Computed values

crystal & space group & system & functional & remark & result \\
\hline
Br6 Ge2 Pb1 & No. 12 & - & r2SCAN+rVV10 & - & cell length a 17.26 angstrom; b 4.107 angstrom; c-axis lattice parameter 8.083 angstrom; density 4.894 g/cm3; nearest-neighbor distance averaged over all atoms 2.823 angstrom; conventional-cell β 99.87 ° \\
(100) Re3 Ru1 surface & No. 44 & thickness t = 8.2 Å & PBEsol & - & work function φ 4.58 eV \\
FeB-type TiSi & No. 62 & substitutional Ag impurity at the Ti site, 1/16 substitution & TM & doubtful: it includes the strain energy of another functional's geometry & substitution energy E_sub 3.43 eV \\
As1 Ga8 P7 & No. 146 & substitutional Sn impurity at the P site (site 3 of 3), 1/14 substitution & HSE06 & - & theoretical HOMO-LUMO gap 0.000 eV \\
scheelite-type ScVO4 & I41/a & (001) surface, 13.2 Å film & LDA & - & IP 8.11 eV \\
Mo4 Nb1 P6 Ta1 & No. 187 & - & PBEsol & - & density of states within about 0.4 eV of the Fermi energy 0.420 states/eV per atom \\
Ba2 O6 Sn1 Ti1 & No. 225 & neutral Ti self-interstitial, supercell of 40 atoms & HSE06 & - & theoretical maximum bandgap in the neighbourhood of the Fermi energy 1.764 eV; theoretical HOMO-LUMO gap 1.462 eV; net μ_spin per cell 2 μ_B; largest atomic spin magnetic moment 0.778 μ_B \\
MgHfBi & I4/mmm & Ti substituting for Hf, 1 in 10 & LDA & doubtful: it includes the strain energy of another functional's geometry & substitution energy E_sub 0.09 eV \\
La1 S6 Y3 & No. 11 & - & PBEsol & - & cell volume per atom 23.2 A^3/atom \\
Rh3 Ru1 & No. 139 & - & PET-OMat-S (machine-learned potential) & without LO-TO splitting & ω_max(Γ) 200 cm-1 \\
In2HfO5 & Cmcm & - & MVS & - & average electron effective mass 0.36 m_0 \\
Ge1 La6 S2 Te3 & No. 12 & substitutional P impurity at the Te site (site 2 of 2), 1/9 substitution & LDA & - & density of states within about 0.4 eV of the Fermi energy 0.419 states/eV per atom \\
Co1 Mn1 Ru1 Si1 & No. 216 & neutral antisite Co on the Ru sublattice, supercell of 32 atoms & mBEEF & - & density of states within about 0.4 eV of the Fermi energy 0.500 states/eV per atom; spin polarisation of the electronic states near the Fermi level 80.63 %; net μ_spin per cell 33.14 μ_B; largest atomic spin magnetic moment 3.277 μ_B \\
C1 Si4 Sn3 & No. 8 & - & HSE06 & - & cell volume per atom 20.5 A^3/atom \\
(001) Au2 Ta3 surface & No. 139 & thickness t = 22.8 Å & PBEsol & - & E_surf 1.90 J m-2 \\
(110) Bi1 In1 Rh1 surface & No. 216 & thickness t = 6.8 Å & LDA & doubtful: it includes the strain energy of another functional's geometry & E_surf 0.98 J m-2 \\